DFT results

| crystal | space group | case | method | remark | defect formation energy [eV] |
|---|---|---|---|---|---|
| Br2CsTl | R-3m, No. 166 | neutral antisite Cs on the Tl sublattice (Cs_Tl), 28-atom supercell, referenced to the pure elements | PBEsol | - | -2.01 |
| ferrous pseudobrookite (FeO5Ti2) | - | neutral O-site vacancy (V_O) (next to 2 Fe and 2 Ti), 48-atom supercell, referenced to the pure elements | HSE06 | doubtful: it includes the strain energy of another functional's geometry | 5.92 |
| F6HgNa3 | R3, No. 146 | neutral interstitial Cu atom (Cu_i), 30-atom supercell, referenced to the pure elements | HSE06 | doubtful: it includes the strain energy of another functional's geometry | -7.48 |
| Br3ClPdTl2 | Amm2, No. 38 | neutral Tl-site vacancy (V_Tl), 28-atom supercell, referenced to the pure elements | SevenNet-l3i5 (machine-learned potential) | - | 1.70 |
| Pb3Se2Sn3Te4 | Cm, No. 8 | neutral antisite Pb on the Te sublattice (Pb_Te) (site 2 of 4), 36-atom supercell, referenced to the pure elements | WC | doubtful: it includes the strain energy of another functional's geometry | 1.83 |
| In2PtSc | C2/m, No. 12 | neutral interstitial O atom (O_i), 32-atom supercell, referenced to the pure elements | PBEsol | - | -2.43 |
| C2Zr3 | R-3m, No. 166 | neutral Zr-site vacancy (V_Zr) (6-fold site), supercell of 35 atoms, under carbon-rich conditions | r2SCAN | - | 5.89 |
| HfInNTi | P-3m1, No. 164 | neutral antisite Ti on the In sublattice (Ti_In), 32-atom supercell, referenced to the pure elements | PBEsol | - | 0.96 |
| ordered Ge0.125Si0.875 | Pmn2_1, No. 31 | neutral antisite Si on the Ge sublattice (Si_Ge), supercell of 32 atoms, under silicon-rich conditions | r2SCAN | - | 0.02 |
| Mo5NbW2 | I4/mmm, No. 139 | neutral antisite Mo on the Nb sublattice (Mo_Nb), 32-atom supercell, referenced to the pure elements | PET-OMAD-S (machine-learned potential) | - | 0.33 |
| Al4Cu | I4/mmm, No. 139 | neutral antisite Al on the Cu sublattice (Al_Cu), supercell of 25 atoms, under aluminum-rich conditions | PBEsol | - | 0.36 |
| Cu2RuSc8 | P-1, No. 2 | neutral interstitial Sc (Sc_i), 33-atom supercell, referenced to the pure elements | HSE06 | doubtful: it includes the strain energy of another functional's geometry | 3.44 |
| LaO3Sc | P-6m2, No. 187 | neutral antisite Sc on the La sublattice (Sc_La), 45-atom supercell, referenced to the pure elements | SevenNet-l3i5 (machine-learned potential) | - | -0.33 |
| HfPtRhZn | I-4m2, No. 119 | neutral Pt-site vacancy (V_Pt), 32-atom supercell, referenced to the pure elements | MS-B86bl | doubtful: it includes the strain energy of another functional's geometry | 3.16 |
| C2MoTaV | R3m, No. 160 | neutral Mo-site vacancy (v_Mo), 35-atom supercell, referenced to the pure elements | PBEsol | - | 3.23 |
| MgNi3 | P-4m2, No. 115 | neutral Ni-site vacancy (V_Ni) (12-fold site), supercell of 24 atoms, under magnesium-rich conditions | SevenNet-l3i5 (machine-learned potential) | - | 0.98 |